Crystal; Space group; Theory; DOS at the Fermi level [per eV per atom]
ScAu6In; C2/m; DFT (r2SCAN); 0.32
BaZn3Al4; P4/mmm; DFT (r2SCAN); 0.29
Zn17Th2; R-3m; DFT (r2SCAN); 0.21
Mo6V3Ta2; C2/m; DFT (r2SCAN); 0.62
HfScC; Pmmn; DFT (r2SCAN); 0.62
Sr2Mg4InGe3; P-4m2; DFT (r2SCAN); 0.23
SnTi4Sb; I4mm; DFT (r2SCAN); 0.53
Ga4ZnSc5; P4/mmm; DFT (r2SCAN); 0.47
IrCaGeSi2; I4mm; DFT (r2SCAN); 0.35
Ag2CuY3; P4/mmm; DFT (r2SCAN); 0.55
PdMo2Ta3; P4/mmm; DFT (r2SCAN); 0.71
Sc3MgCo2; P4/mmm; DFT (r2SCAN); 0.34
Pd2YBaP2; P-3m1; DFT (r2SCAN); 0.22
PtNi3La2Ge4; P-4m2; DFT (r2SCAN); 0.54
RhMg4La; Pmma; DFT (r2SCAN); 0.54
Ba3AcIr2O9; P63/mmc; DFT (r2SCAN); 0.34